Crystal & Symmetry & Case & Theory & Mean isomer shift δ with respect to metallic ruthenium [mm/s] \\
\hline
ZrV2Ru5B2 & P4/mbm & 99Ru Mössbauer spectrum & r2SCAN meta-GGA & -0.14 \\
Y4Ru3Zn & P4/mmm, #123 & Mössbauer hyperfine parameters of 99Ru & r2SCAN meta-GGA & -0.11 \\
Na2RuO4 & P21/c & 99Ru Mössbauer spectrum & r2SCAN meta-GGA & 0.41 \\
Ta4Ru5Ge & P4/mmm & 99Ru Mössbauer spectrum & r2SCAN meta-GGA & -0.12 \\
RuIrPd & P3m1, #156 & Mössbauer hyperfine parameters of 99Ru & r2SCAN meta-GGA & -0.02 \\
Ru3(CO)6Cl6·8H2O & P-1, #2 & Mössbauer hyperfine parameters of 99Ru & r2SCAN+rVV10 & -0.40 \\
Ti9Ni2Ru18B8 & P4/mbm, #127 & Mössbauer hyperfine parameters of 99Ru & r2SCAN meta-GGA & -0.12 \\
Sc2Ru5GaB2 & P4/mbm & 99Ru Mössbauer spectrum & r2SCAN meta-GGA & -0.25 \\
Ta4Ru5Ga & P4/mmm, #123 & Mössbauer hyperfine parameters of 99Ru & r2SCAN meta-GGA & -0.12 \\
Ta5NbRu4 & C2/m, #12 & Mössbauer hyperfine parameters of 99Ru & r2SCAN meta-GGA & -0.01 \\
NaRu2(P2O7)2 & P-1 & 99Ru Mössbauer spectrum & r2SCAN meta-GGA & -0.50 \\
LiTa2Ru3 & P4/mmm & 99Ru Mössbauer spectrum & r2SCAN meta-GGA & -0.05 \\